Task: estimate the r2SCAN result for Si self-diffusion along the Σ7 (321)[-111] symmetric tilt grain boundary in diamond-cubic Si (charge 0) (remark: not checked against measurements).
Answer: activation energy for diffusion along [1̄11] (including any defect formation energy) 3.20 eV and activation energy for diffusion along [14̄5] (including any defect formation energy) 3.29 eV

Q: What does harmonic transition-state theory on RPBE//rev-vdW-DF2 give for the elementary step acac* + H₂O₂* -> Hacac* + OOH* on the Co(0001) surface (Hacac: acetylacetone (enol), acac: acetylacetonate) (remark: only an estimate, as no saddle converged; a reactant or product has no intact minimum; further bonds break past the saddle)?
A: The log10 of the forward reaction rate per site in s⁻¹ at unit coverages and 200 °C is 0.2, the log10 of the forward reaction rate per site in s⁻¹ at unit coverages and 300 °C is 2.2 and the log10 of the forward reaction rate per site in s⁻¹ at unit coverages and 400 °C is 3.6.

Task: estimate the r2SCAN + T-matrix and Boltzmann transport result for a gadolinium-on-indium substitution (Gd_In) in InAs (neutral charge state, defect density 1×10²⁰ cm⁻³) (remark: this method missed its lab check; the host's gap nearly or wholly closes in this functional).
Answer: lattice thermal conductivity at 300 K with defect scattering from the mass difference only 21.4 W/mK and κL (300 K, defect IFC perturbation only) 13.0 W/mK

Task: estimate the r2SCAN result for interstitial H near the interface of orthorhombic Hf0.5Zr0.5O2(100) on amorphous SiO2 (6.4 Å into the amorphous SiO2 from interface 1, bonded to 1 O at charge +1, bonded to 1 Si at charge -1) (remark: one site in one model; its depth differs with its charge; the same calculation in HSE06 missed its lab check).
Answer: trap energy above the o-Hf₀.₅Zr₀.₅O₂ valence band maximum, +1/-1 transition 3.45 eV

Task: estimate the r2SCAN+rVV10 on rev-vdW-DF2 geometries result for an ordered monolayer of the carboxylic acid C19H38O2 (R-COOH → RCOO* + ½ H2, R = octadecyl) on bare Pt(111) substrate (coverage 5 molecules nm⁻², 1 per surface cell) (remark: not checked against measurements).
Answer: per-molecule reaction energy ΔEr (from the uncoated surface and gaseous reactant, ΔEr < 0 favorable) -1.82 eV and WF of the uncoated surface 5.84 eV

Task: estimate the PBE0-D3(BJ)//ωB97X-D3(BJ) result for the reactant complex of the gas-phase abstraction Rh(EtCp)(chd) + H → Rh(cyclo[CH2CHCHCHCHCH])(EtCp) + H2 (doublet; chd: 1,3-cyclohexadiene) (remark: not checked against measurements).
Answer: enthalpy relative to the separated reactants at 298 K -107.8 kJ/mol

Q: What does G0W0@ωB97X-D3(BJ)//ωB97X-D3(BJ) give for gaseous LiCp (name: (cyclopentadienyl)lithium) (remark: not checked against measurements)?
A: The electron binding energy of occupied level 8, numbered downward from the highest with degenerate levels taken together is 26.1 eV.

Task: estimate the PBEsol on HSE06 geometries result for W on Ga's site with added F (charge +2; at the interface; nearest its centre are O at 1.7 Å, F at 1.7 Å and W at 1.7 Å) in a stack of amorphous Al2O3 on amorphous InGaZnO4 (remark: atoms' shifts narrowly missed their lab check; one small model of the interface; includes a wider rearrangement of the stack; atoms move off their sites).
Answer: initial-state Al 2p XPS shift produced by the defect at a single atomic site 3.5 Å from its center 0.32 eV, initial-state O 1s XPS shift produced by the defect at a single atomic site 3.6 Å from its center 0.74 eV, change in O 1s binding energy on introducing the defect (initial-state model, single atom, lower in value of 2 kinds of site 3.8 Å from the defect centre) 0.42 eV, initial-state contribution to the defect-induced O 1s binding-energy shift ΔEB of an individual atom 3.8 Å from the defect center (algebraically higher of 2 distinct shifts at that distance) 0.48 eV and initial-state O 1s XPS shift produced by the defect at a single atomic site 4.1 Å from its center 0.35 eV

Task: estimate the RPBE//rev-vdW-DF2 result for atomic I adsorbed on Co/Si-terminated CoSi(100) precovered with 2.6 acac per nm² (1.56 nm² cell, acac: acetylacetonate) (remark: the same calculation in rev-vdW-DF2 missed its lab check on clean surfaces; the layer rearranges into a higher form than its reference, and a lower one may exist).
Answer: Ead (negative = bound) -1.71 eV

Task: estimate the DD-RSH-CAM result for a tantalum interstitial (Taᵢ) in HfSiO₄ in No. 141 (remark: a lower state may be missing; this method missed its lab check on levels).
Answer: zero-phonon line for hole capture in charge state +2 4.89 eV, Franck–Condon relaxation energy on hole trapping by the +2 charge state 1.02 eV, average vibrational quantum for hole capture by a center of charge +2 78 meV, Huang–Rhys factor S (lower bound, hole capture, q = +2) 13.1, classical energy barrier for hole capture by multiphonon emission at charge +2 3.65 eV and PL peak position for radiative hole capture by the +2 charge state 3.87 eV

Task: estimate the r2SCAN result for one extra H2O molecule (intact or dissociated into two OH groups) in amorphous In-Ga-Zn-O (In:Ga:Zn = 1:4:1) (EF = Ec, gaseous water as reference) (remark: a learned potential made the glass; not checked against measurements, and a related check on crystals missed; without dispersion).
Answer: formation-energy standard deviation over sites beside voids, charge 0, dissociated as 2 OH 0.33 eV and std. dev. of E_form over void-side sites for the whole molecule at q = 0 0.21 eV

Task: estimate the r2SCAN+rVV10 result for a supported Nb_2 cluster on bare α-Al₂O₃(0001) (no reaction with the surface) (remark: this method missed its lab check).
Answer: E_upright/heaped − E_flat 0.69 eV